Task: estimate the an optimally tuned hybrid (PBE-based, with a spin-orbit correction) result for ilmenite-type TlSbO3 in R-3, rhombohedral.
Answer: calculated direct–fundamental bandgap difference (optimally tuned hybrid functional) 0.30 eV

Task: estimate the an optimally tuned hybrid (PBE-based, with a spin-orbit correction) result for RbBr2F in P-6m2, hexagonal.
Answer: calculated direct–fundamental bandgap difference (optimally tuned hybrid functional) 0.00 eV

Task: estimate the an optimally tuned hybrid (PBE-based, with a spin-orbit correction) result for YLiTe2 in I4_1/amd, tetragonal.
Answer: calculated direct–fundamental bandgap difference (optimally tuned hybrid functional) 0.00 eV

Q: What does an optimally tuned hybrid (PBE-based) give for Na4P4O8N4H4·2H2O in C2/c, monoclinic?
A: The calculated direct–fundamental bandgap difference (optimally tuned hybrid functional) is 0.00 eV, the optimally tuned short-range exact-exchange fraction is 33.1 % and the Wannier function spread (tuning orbital) is 1.39 Å².

Q: What does an optimally tuned hybrid (PBE-based, with a spin-orbit correction) give for La2O2(SO4) in C2/c?
A: The calculated direct–fundamental bandgap difference (optimally tuned hybrid functional) is 0.18 eV.

Q: What does an optimally tuned hybrid (PBE-based, with a spin-orbit correction) give for La2CuNbO6 in P21/c?
A: The calculated direct–fundamental bandgap difference (optimally tuned hybrid functional) is 0.00 eV.